Computed values

## Sc5Pt4Si6 (Immm)
r²SCAN results
spectral reflectance R(λ) at 450 nm: 47 %
spectral reflectance R(λ) at 550 nm: 47 %
spectral reflectance R(λ) at 633 nm: 47 %
spectral reflectance R(λ) at 650 nm: 47 %